Computed values

formula & symmetry & theory & formation enthalpy [eV per atom] \\
\hline
Sn4H8N2S2 & C2/c & r²SCAN+rVV10 & 0.20 \\